DFT results

## gas-phase reaction Zr(N(CH3)2)4 + cyclo[NHSiH2NHSiH2] → Zr(NHSiH2NHSiH2N(CH3)2)(N(CH3)2)3, second reactant: a molecular model of a silazane ring of two Si; surface modeled: silicon nitride
ωB97X-D3(BJ) results
remark: the new group bends back onto the metal, which a surface may not allow
charge on the zirconium centre in the product by Hirshfeld partitioning: 0.65 e
Hirshfeld charge of the reaction-site Si atom in the product: 0.40 e